Simulation summary

We ran r2SCAN+rVV10 on monoclinic Sn(SO₄)₂·2H₂O in P2₁/c and found that its effective hole mass for density of states calculations is 6.6 m_e, its effective density of states in the valence band at 300 K is 4.3e+20 cm⁻³ and its energy separation between the two highest valence bands is 0.00 eV. We ran r2SCAN+rVV10 on monoclinic AgCl₄F in C2/c and found that its effective hole mass for density of states calculations is 3.1 m_e, its effective density of states in the valence band at 300 K is 1.3e+20 cm⁻³ and its energy separation between the two highest valence bands is 0.04 eV. We ran r2SCAN+rVV10 on monoclinic Lu₂NBr₃ in C2/m and found that its effective hole mass for density of states calculations is 8.0 m_e, its effective density of states in the valence band at 300 K is 5.7e+20 cm⁻³ and its energy separation between the two highest valence bands is 0.37 eV. We ran r2SCAN+rVV10 on orthorhombic HgCdAsBr in Pmma and found that its effective hole mass for density of states calculations is 2.3 m_e, its effective density of states in the valence band at 300 K is 8.7e+19 cm⁻³ and its energy separation between the two highest valence bands is 0.00 eV.